DFT results

When Cs6B2S5O in Pm is calculated with DFT-PBEsol, the ⟨ε_∞⟩ is 2.491 and the directionally averaged long-wavelength refractive index is 1.578. When MgSr5Se6 in C2/m is calculated with DFT-r2SCAN, the ⟨ε_∞⟩ is 4.911 and the directionally averaged long-wavelength refractive index is 2.216. We ran SOGGA11 on Al2Ag2SSe3 in C2 and found that its ⟨ε_∞⟩ is 6.250 and its directionally averaged long-wavelength refractive index is 2.500. We ran DFT-r2SCAN on Al2Zn3Se6 in R3 and found that its ⟨ε_∞⟩ is 5.790, its directionally averaged long-wavelength refractive index is 2.406 and its refractive index difference n_e − n_o is 0.029. We ran DFT-PBEsol on PbSnSr3Li4N6 in Cm (remark: doubtful) and found that its ⟨ε_∞⟩ is 6.695 and its directionally averaged long-wavelength refractive index is 2.587. When InBiSb2O6 in Pc is calculated with DFT-r2SCAN, the ⟨ε_∞⟩ is 4.490 and the directionally averaged long-wavelength refractive index is 2.119. We ran PBEsol+U on Zn2PBr in I-42d and found that its ⟨ε_∞⟩ is 6.373, its directionally averaged long-wavelength refractive index is 2.525 and its refractive index difference n_e − n_o is 0.041. We ran r2SCAN+D3(BJ) on Zn2AlSbSO5 in P1 and found that its ⟨ε_∞⟩ is 4.709 and its directionally averaged long-wavelength refractive index is 2.170. We ran DFT-r2SCAN on Ga2GeSe in I-42d (remark: doubtful) and found that its ⟨ε_∞⟩ is 12.27 and its directionally averaged long-wavelength refractive index is 3.503. We ran DFT-PBEsol on Cs2SrSn2Se2S2 in C2/m (remark: doubtful) and found that its ⟨ε_∞⟩ is 6.914 and its directionally averaged long-wavelength refractive index is 2.629. When NbTaBi2O8 in P2 is calculated with AM05, the ⟨ε_∞⟩ is 6.639 and the directionally averaged long-wavelength refractive index is 2.577. We ran DFT-PBEsol on AuLa2LiO2Se2 in P-4m2 (remark: doubtful) and found that its ⟨ε_∞⟩ is 7.900 and its directionally averaged long-wavelength refractive index is 2.811. When LiNa3Cl2I2 in C2 is calculated with DFT-r2SCAN, the ⟨ε_∞⟩ is 2.462 and the directionally averaged long-wavelength refractive index is 1.569. When wolframite-type scandium orthoniobate (+2% uniaxial strain along [001]) is calculated with AK13, the ⟨ε_∞⟩ is 5.050 and the directionally averaged long-wavelength refractive index is 2.247. We ran SOGGA11 on Sr5BaSi2O10 in Fmm2 (-3.6% biaxial strain in the (001) plane, other dimensions held) and found that its ⟨ε_∞⟩ is 3.628 and its directionally averaged long-wavelength refractive index is 1.905. We ran DFT-r2SCAN on tetragonal lithium metaborate and found that its ⟨ε_∞⟩ is 2.812, its directionally averaged long-wavelength refractive index is 1.677 and its refractive index difference n_e − n_o is 0.020. When Sn2Mg2Se3Te in Cm (-2% biaxial strain in the (100) plane) is calculated with DFT-PBEsol (remark: doubtful), the ⟨ε_∞⟩ is 19.19 and the directionally averaged long-wavelength refractive index is 4.381. We ran r2SCAN+D3(BJ) on AlGa2NO7 in Cm and found that its ⟨ε_∞⟩ is 3.173 and its directionally averaged long-wavelength refractive index is 1.781. When HfTi2SiC4 in P3m1 is calculated with DFT-PBEsol (remark: doubtful), the ⟨ε_∞⟩ is 18.21, the average κ_L at 300 K is 25.69 W/m·K, the κ_L perpendicular to c at 300 K is 34.69 W/m·K, the phonon thermal conductivity along the c-axis at 300 K is 7.689 W/m·K, the lattice thermal conductivity (κ_xx + κ_yy + κ_zz)/3 at 300 K with one isotope per element is 26.65 W/m·K and the directionally averaged long-wavelength refractive index is 4.267. When ZnBa2F6 in P-3m1 is calculated with r2SCAN+D4, the ⟨ε_∞⟩ is 2.581, the directionally averaged long-wavelength refractive index is 1.607 and the refractive index difference n_e − n_o is -0.002. When Bi2Sr4O in I4mm is calculated with DFT (LDA) (remark: doubtful), the ⟨ε_∞⟩ is 12.19 and the directionally averaged long-wavelength refractive index is 3.491. When Pb2MgSSe2 in Cmc21 is calculated with DFT-r2SCAN, the ⟨ε_∞⟩ is 10.10 and the directionally averaged long-wavelength refractive index is 3.178. We ran r2SCAN+D3(BJ)-ATM on PdCaBaO4 in P2/m (remark: doubtful) and found that its ⟨ε_∞⟩ is 4.721 and its directionally averaged long-wavelength refractive index is 2.173. We ran DFT-r2SCAN on MgCa5SSe5 in Cm and found that its ⟨ε_∞⟩ is 5.121 and its directionally averaged long-wavelength refractive index is 2.263.